First-principles data

r²SCAN ΔSCF on r²SCAN+rVV10 geometries gives a Cl atom (in Cl3Hf; bonded to Hf, and to Al of the surface; accepting an H bond from O; one of 2 alike) of the adsorbed product of the step O-H* + HfCl4 → O-HfCl3* + HCl on hydroxylated α-Al2O3(1-102), with 4.1 terminal OH and 4.1 bridging OH per nm² (coverage 0.82 per nm²) (remark: not checked against measurements; the product may have lower forms) a Cl 2p3/2 XPS chemical shift referenced to the Cl atom bonded to Hf in the free HfCl4 molecule of -1.97 eV, an initial-state part of BE(Cl 2p3/2) − BE(2p3/2 of Hf-bonded Cl in HfCl4 gas) of -1.02 eV and a final-state contribution to the Cl 2p3/2 core-level shift relative to Cl bonded to Hf in gas-phase HfCl4 of -0.95 eV.
RPBE//rev-vdW-DF2 predicts that the reaction Ir(C2H4)2(Cp)* → Ir(cyclo[CCHCHCHCH])(C2H4)2* + H* on Al/Ir-terminated IrAl(110) (remark: the reactant is unbound in this method, so this means little) has a reaction barrier measured from the adsorbed reactant of 0.31 eV.
ωB97M-V//r²SCAN+rVV10 predicts that the reaction Ru(dmbd)(CO)3 → Ru(dmbd)(CO)2* + CO (Ru(dmbd)(CO)3 = tricarbonyl(2,3-dimethylbutadiene)ruthenium) at a full inhibitor layer of acetic acid (bound by AcOH + NH2* → C2H3O2* + NH3; 4.3 per nm²) on amorphous Si3N4 surface with 4.3 NH2 nm⁻² and 4.3 NH nm⁻² (1.16 nm² periodic slab model) (remark: not checked against measurements; a spectator ligand has slipped on or left its metal; its edge-sharing tetrahedra may be unusually reactive; one patch of a glass that a learned potential made; the slab has a lower form) has a ΔE‡ relative to the separated reactants of 1.79 eV, an E_TS − E_IS, with the adsorbed state as initial state (IS) of 2.59 eV, a ΔE_TS = E_TS(with inhibitor) − E_TS(without inhibitor), best site on each surface of 0.55 eV and a ΔE, separated reactants → adsorbed products of 1.59 eV.
r²SCAN+rVV10 predicts that a freestanding HfO2 membrane with (001) faces and 8 cation layers, derived from the monoclinic P21/c polymorph (bare surfaces) (remark: the same calculation in HSE06 missed its lab check; the k-mesh can miss a band edge) has a bulk-referenced ionization potential (average of the two surfaces) of 7.75 eV.
scalar-relativistic CCSD(T) gives a two-atom system of uncharged Nb and Sb in free space (lowest electronic state found, head-on collision, vs. center-of-mass energy) (remark: not checked against measurements) a distance of closest approach at 1000 eV of 0.704 Å and a distance of closest approach at 3000 eV of 0.501 Å.
PBE0-D3(BJ)//ωB97X-D3(BJ) predicts that the gas-phase dissociative ionization e⁻ + Si(NMe2)3(OEt) → Si(NMe2)3⁺ + OEt + 2 e⁻ (remark: not checked against measurements; a structure keeps a stray imaginary mode) has a 0 K thermochemical limit for the reaction of 9.84 eV.
r²SCAN+rVV10 gives polar orthorhombic (Pca21) HfO2 with Gd on 6.25% of the cation sites and compensating vacancies on 1.56% of the O sites (stress-free, one quasi-random Hf30Gd2O63 cell, uniform polarization reversal through the tetragonal structure) (remark: this method missed its lab check; the tetragonal structure is distorted; real films switch at far lower fields) an intrinsic coercive field for forward switching, from the steepest slope of the energy path of 16.2 MV/cm and an intrinsic switching field from the maximum slope of the energy path, backward of 12.0 MV/cm.
ωB97M-V//ωB97X-D3(BJ) predicts that the gas-phase ion-pair formation e⁻ + SnMe3(tBu) → SnMe3⁻ + tBu⁺ + e⁻ (remark: not checked against measurements) has a 0 K thermochemical limit for the reaction of 7.65 eV.
transition-state theory on HSE06-D3(BJ)//r²SCAN+rVV10 predicts that MoCl5 adsorbed on a full inhibitor layer of butylphosphonic acid (bound by BuPO3H2 + OH* → PC4H10O3* + H2O; 4.5 per nm²), less one molecule per cell, on hydroxylated monoclinic ZrO2(-111), with 4.5 bridging OH per nm² (1.33 nm² cell, gas at 10 Pa) (remark: not checked against measurements; the reference layer relaxed to a lower form; with estimated vibrations) has a lg θ_eq for molecular adsorption at 400 °C, with no reactions considered of -7.3.
LAK + a Boltzmann-Landauer line model gives a polycrystalline NiAl (CsCl prototype) BEOL interconnect line with a 1 nm non-conducting liner (trench twice as deep as wide, 295 K, diffuse walls, grain length a third of the conductor's width) (remark: not checked against measurements; some of the line model's inputs missed their lab checks; the grain boundaries' resistance may not be converged; the grain boundaries' resistance may depend on the cell) a resistance per unit length for a 12 nm wide trench of 1550 Ω/μm.
HSE06 predicts that substitutional zinc on the gallium site in monoclinic gallium sesquioxide (charge 0, spin 1/2, on the Ga site with 4 O at a mean 1.84 Å, about Cs symmetry, nucleus: O with 3 Ga at 1.84 to 1.92 Å, 2.78 Å from the atom with the most spin, mean of 2 alike) has a Fermi contact hyperfine coupling a_iso of ¹⁷O of -2.68 MHz, an electron–nuclear dipolar coupling constant T for ¹⁷O (A∥ = A_iso + 2T) of -3.97 MHz, a ¹⁷O NQCC of 6.87 MHz, a nuclear quadrupole coupling asymmetry η of 0.11, a spin-up minus spin-down electron count in the atom's Voronoi cell of 0.020 electrons and a PAW-sphere s spin population of the atom of 0.001 electrons.
B3LYP-D4/C-PCM gives the second transition state in the aqueous cleavage of the Ga-Sb bond of GaCl2(H2O)-SbH2 (a cluster model of GaSb) by acid hydrolysis with H3O⁺ (3 further explicit waters, etchant at 1 mol/L, hydrolysis; at this point: Ga-Sb breaks) a Ga-Sb bond distance (bond to the leaving group) of 2.838 Å and an absolute value of the imaginary frequency of 48 cm-1.
ωB97M-V without VV10//ωB97X-D3(BJ) gives gaseous BMe2(StBu) (name: (tert-butanethiolato)dimethylborane) a permanent dipole moment of 1.51 D.
RPBE on r²SCAN geometries gives substitutional gold on the silicon site in pentatitanium trisilicide (Ti5Si3) in P6_3/mcm, No. 193 (element-rich limits at μ_i = μ_i(pure element) or where a vacancy formation energy reaches zero, other compounds neglected) (remark: not checked against measurements) an Au impurity formation energy in the Ti-rich limit, referenced to bulk Au of -0.45 eV and an Au impurity formation energy in the Si-rich limit, referenced to bulk Au of 1.55 eV.
r²SCAN+rVV10 gives a gain peak (mostly the antisymmetric N-H stretch of NH2 bonded to Si) in the infrared difference spectrum (after less before, reacting groups only, field normal to the surface, 20 cm-1 line width) of the step N-H* + MoO2Cl2 → N-MoO2Cl* + HCl on NH2/H-terminated Si(100)-(2×1) (one of each per dimer, all NH2 on the same side of the dimer row) (slab model with a cell area of 1.2 nm²) (remark: the product may have lower forms) a harmonic frequency ω of 3543 cm-1.
HSE06 predicts that Cl_{i} diffusion in rutile tin(IV) oxide (path: the lowest for long-range travel along one line, charge +1) (remark: a rival form or path lies close; not checked against measurements) has a lowest principal component of the activation elastic dipole tensor, transition state minus the orientation average of the ground state (positive if the crystal expands) of -15.7 eV, a second-largest eigenvalue of the migration dipole tensor P_sad − ⟨P_gs⟩, ground state averaged over its orientations, positive sign for dilation of -9.5 eV and a largest principal value of the saddle-point elastic dipole tensor relative to the orientationally averaged ground-state dipole tensor (positive for lattice expansion) of 19.2 eV.
r²SCAN+rVV10 gives an isolated slab with 8 metal-atom layers built from bulk P42/nmc Hf0.5Zr0.5O2 in the (100) orientation (indices in the a, b, c = 3.6, 3.6, 5.2 Å setting, Hf/Zr alternating plane by plane, after adsorption of 1 H2O per side per 37 Å² cell) (remark: this method missed its lab check; it may have no barrier to the lower form; only metastable) an E_surf (mean of both faces, relative to the crystal and free H2O at 0 K) of 0.90 J m-2.
r2SCAN gives the nearest metal to an H on metal at interstitial H (charge -1) in amorphous phase of InGaZnO4 (3 K/ps quench) (remark: such values missed their lab check; a learned potential made the glass; some sites include a lasting rearrangement of the glass; most sites probably have a lower form) a gallium-71 quadrupolar coupling magnitude C_Q averaged across 6 sites where the atom is gallium of 14.4 MHz, an absolute ⁷¹Ga C_Q (lowest of 6 sites where that metal is Ga) of 7.1 MHz, an upper end of the range of unsigned ⁷¹Ga quadrupole couplings C_Q at 6 such gallium sites of 26.9 MHz and a 1σ spread in the absolute ⁷¹Ga quadrupole coupling constant C_Q across 6 sites where the atom is Ga of 7.8 MHz.
binary-encounter-Bethe (BEB) theory on Hartree-Fock orbitals with an ωB97M-V threshold gives gaseous Y(SiH3)Cl2 (name: dichloro(silyl)yttrium) (remark: not checked against measurements; Hartree-Fock's electronic state may differ from DFT's) an ionization rate constant K_iz for Maxwellian electrons at T_e = 2 eV of 5e-16 m³/s, an ionization rate constant K_iz for Maxwellian electrons at T_e = 3 eV of 3.9e-15 m³/s, an ionization rate constant K_iz for Maxwellian electrons at T_e = 5 eV of 2.4e-14 m³/s and an ionization rate constant K_iz for Maxwellian electrons at T_e = 10 eV of 1.2e-13 m³/s.
rev-vdW-DF2 gives the reaction Ir(EtCp)* → Ir* + (EtCp)* on Ir(211) (remark: this method puts whole depositions too far uphill) a reaction energy for separately adsorbed reactants and products of 0.04 eV.
PBEsol predicts that complex of one Al atom on an Ni site and one Ni vacancy in Ni5Al3 in Cmmm, No. 65 (a < b setting) (remark: not checked against measurements) has a binding energy of the complex (energy cost of separating the pair) for Ni vacancy and Al on Ni's site of 0.06 eV.
rev-vdW-DF2 gives the reaction CO2* → CO* + O* on Ru(0001) precovered with 9.8 CO per nm² (1.02 nm² cell) (remark: the barrier may be too high, as the path starts above the reactants' lowest state) a breaking O-C bond distance at the TS of 1.69 Å, a ν‡ (magnitude of the imaginary frequency, fixed slab) of 420 cm-1, a total net Bader charge of the adsorbed species in the TS geometry of -0.74 e and a ΔE_ZPE‡ for the forward reaction of -0.07 eV.
r²SCAN+rVV10 gives CaGeO3 (ilmenite type) (zero applied stress) (remark: not checked against measurements; the ilmenite-type cell's phonons weren't tested) a ΔE vs. perovskite of 154.0 meV per formula unit.
r²SCAN ΔSCF on r²SCAN+rVV10 geometries predicts that a C atom (in C6H5CoO; bonded to O and Co, and to 3 Mo of the surface) of the adsorbed product of the step CoCp(CO)2 → Co(C5H5)(CO)* + CO* on bare Mo(110) (coverage 0.89 per nm²) (remark: not checked against measurements; the product may have lower forms) has a ΔE_B(C 1s) relative to C bound to O and Co in CoCp(CO)2 gas after adding Φ of the adsorbate-free surface of -3.80 eV, an initial-state part of the C 1s shift (relative to C bonded to O and Co in gaseous CoCp(CO)2, after adding the adsorbate-free surface's work function) of -0.13 eV and a final-state (screening) part of the C 1s shift (relative to C bonded to O and Co in gaseous CoCp(CO)2, after adding the adsorbate-free surface's work function) of -3.67 eV.